Calculated properties

We ran RPBE on a lone Ru adatom on the In-alloyed Co(0001) surface, with In in 25% of top-layer sites (remark: the added element's arrangement is assumed) and found that its dTS(ad–Co), shortest, lowest-barrier hop is 2.22 angstrom, its height above the topmost atom of the clean surface at the saddle point of the lowest-barrier hop is 0.98 angstrom, its Bader charge in the transition state (TS) of the easiest hop is -0.24 e and its magnitude of the adatom's Hirshfeld magnetic moment (spin only) at the easiest hop's transition state is 1.75 μ_B.